DFT results

We ran r2SCAN on SrRuRhP$_2$ (I$\bar{4}$m2, No. 119) and found that its cell length a is 3.963 Å, its length of lattice vector c is 11.82 Å, its density is 6.323 g/cc and its average distance from each atom to its closest neighbor is 2.520 Å.
We ran HSE06+BSE on SrSeO$_4$ (I4$_1$/a, No. 88) (-1.5% (001) biaxial strain) and found that its lowest direct exciton binding energy is 1.714 eV and its refractive index at λ = 589 nm from the Bethe–Salpeter equation is 1.815.
When WVS3Se (P3m1) (+0.5% biaxial strain in the (0001) plane) is calculated with MS2, the magnetic moment is 0.15 μB per atom.
We ran PBEsol+DMFT on TaW$_3$Mo$_2$ (Cmm2, No. 35) and found that its largest long-lived d-shell local moment in the paramagnetic state is 0.073 Bohr magnetons, its highest instantaneous on-site magnetic moment of the d electrons is 1.747 Bohr magnetons and its quasiparticle mass enhancement 1/Z is 1.037.
We ran MS0 on TiV$_2$Cr (P4/mmm, No. 123) and found that its density of electronic states g(E) within roughly 0.2 eV on either side of the Fermi level is 1.403 states/eV per atom and its Fermi velocity averaged over the Fermi surface is 2.995 10⁵ m/s.
When Ca3Sr3As4P2 (P-62m) is calculated with HSE06, the calculated direct band gap is 1.494 eV.
We ran PBEsol+DMFT on La3FeSn (P4mm) and found that its largest long-lived d-shell local moment in the paramagnetic state is 0.131 Bohr magnetons, its highest instantaneous on-site magnetic moment of the d electrons is 1.672 Bohr magnetons and its quasiparticle mass enhancement 1/Z is 1.083.
When rocksalt MgSe (Fm$\bar{3}$m, No. 225) is calculated with LDA, the average volume per atom is 19.6 Å³ per atom.